transition-state theory on rev-vdW-DF2//r2SCAN+rVV10 gives the reaction SiMe2(NMe2)2 → C6H17N2Si* + H* (by C-H scission, on the surface's metal atoms; SiMe2(NMe2)2 = bis(dimethylamino)dimethylsilane) on pristine TiN(100) (10 Pa gas pressure, 1.16 nm² cell) (remark: this method missed its lab check on sticking probabilities; with estimated vibrations) a decadic logarithm of the rate coefficient in s⁻¹ for reaction out of the adsorbed state at 250 °C of -3.4.
transition-state theory on rev-vdW-DF2//r2SCAN+rVV10 predicts that the reaction O-H* + Hf(MeCp)2Me(OMe) → O-Hf(MeCp)2Me* + MeOH (Hf(MeCp)2Me(OMe) = methoxo(methyl)bis(methylcyclopentadienyl)hafnium) at a full inhibitor layer of butylphosphonic acid (bound by BuPO3H2 + OH* → PC4H10O3* + H2O; 3.3 per nm²), less one molecule per cell, on amorphous HfO2 with 6.7 OH per 100 Å² of surface (10 Pa gas pressure, 1.19 nm² cell) (remark: not checked against measurements; from a constrained structure, not a true saddle; one patch of a glass that a learned potential made; with estimated vibrations) has a decadic logarithm of the rate coefficient in s⁻¹ for reaction out of the adsorbed state at 250 °C of 0.6.
transition-state theory on HSE06-D3(BJ)//r2SCAN+rVV10 gives the reaction PhCOOH → C7H5O2* + H* (by O-H scission, opening one of the surface's Si-O bonds; PhCOOH = benzoic acid) on amorphous SiO2 with 4.1 OH per 100 Å² of surface (10 Pa gas pressure, 1.45 nm² cell) (remark: r2SCAN+rVV10 missed its lab check on sticking probabilities; one patch of a glass that a learned potential made; the slab has a lower form; with estimated vibrations) a decadic logarithm of the rate coefficient in s⁻¹ for reaction out of the adsorbed state at 250 °C of 0.9.
transition-state theory on optB88-vdW//r2SCAN+rVV10 predicts that the reaction HfCp(NMe2)3 → Hf(C5H5)(NMe2)2* + NMe2* (HfCp(NMe2)3 = (cyclopentadienyl)tris(dimethylamido)hafnium) at a full inhibitor layer of butanethiol (bound by BuSH → C4H9S* + ½ H2; 5.7 per nm²), less one molecule per cell, on bare Ru(0001) (1.57 nm² cell, gas at 10 Pa) (remark: not checked against measurements; from a constrained structure, not a true saddle; with estimated vibrations) has a decadic logarithm of the rate coefficient in s⁻¹ for reaction out of the adsorbed state at 250 °C of -40.2.
transition-state theory on rev-vdW-DF2//r2SCAN+rVV10 predicts that the reaction [C5H14NSi]* + Hf(MeCp)2Me(OMe) → Me* + [C5H14NSi]Hf(MeCp)2(OMe)* (Hf(MeCp)2Me(OMe) = methoxo(methyl)bis(methylcyclopentadienyl)hafnium) at a full inhibitor layer of (dimethylamino)trimethylsilane (bound by SiMe3(NMe2) → SiC5H14N* + ½ H2; 2.0 per nm²) on W(110) (clean surface) (10 Pa gas pressure, 1.48 nm² cell) (remark: not checked against measurements; from a constrained structure, not a true saddle; with estimated vibrations) has a decadic logarithm of the rate coefficient in s⁻¹ for reaction out of the adsorbed state at 250 °C of -9.8.
transition-state theory on rev-vdW-DF2//r2SCAN+rVV10 predicts that the reaction Mo(CO)6 → Mo(CO)5* + CO at a full inhibitor layer of butanoic acid (bound by nPrCOOH + OH* → C4H7O2* + H2O; 4.5 per nm²), less one molecule per cell, on amorphous Al2O3 with 7.2 OH per 100 Å² of surface (10 Pa gas pressure, 1.11 nm² cell) (remark: not checked against measurements; an unconfirmed saddle; one patch of a glass that a learned potential made; the reference layer relaxed to a lower form; the slab has a lower form; with estimated vibrations) has a decadic logarithm of the rate coefficient in s⁻¹ for reaction out of the adsorbed state at 250 °C of -8.9.
transition-state theory on rev-vdW-DF2//r2SCAN+rVV10 predicts that the reaction [C11H19O2]* + HfCl4 → Cl* + [C11H19O2]HfCl3 at a full inhibitor layer of 2,2,6,6-tetramethyl-3,5-heptanedione (enol) (bound by Hthd + NH2* → C11H19O2* + NH3; 1.7 per nm²), less one molecule per cell, on amorphous Si3N4 with 4.3×10¹⁴ cm⁻² NH2 and 4.3×10¹⁴ cm⁻² NH (10 Pa gas pressure, 1.16 nm² cell) (remark: not checked against measurements; its edge-sharing tetrahedra may be unusually reactive; one patch of a glass that a learned potential made; the reference layer relaxed to a lower form; the slab has a lower form; with estimated vibrations) has a decadic logarithm of the rate coefficient in s⁻¹ for reaction out of the adsorbed state at 250 °C of -10.4.
transition-state theory on ωB97M-V//r2SCAN+rVV10 predicts that the reaction O-[C4H12NSi]* + Ru(EtCp)2 → O-Ru(EtCp)* + [C4H12NSi]EtCp (Ru(EtCp)2 = bis(ethylcyclopentadienyl)ruthenium) at a full inhibitor layer of bis(dimethylamino)dimethylsilane (bound by SiMe2(NMe2)2 + H* → SiC4H12N* + C2H7N; 3.1 per nm²), less one molecule per cell, on amorphous Ta2O5 with 4.7 OH per nm² (1.27 nm² cell, gas at 10 Pa) (remark: not checked against measurements; from a constrained structure, not a true saddle; one patch of a glass that a learned potential made; the slab has a lower form; with estimated vibrations) has a decadic logarithm of the rate coefficient in s⁻¹ for reaction out of the adsorbed state at 250 °C of -37.5.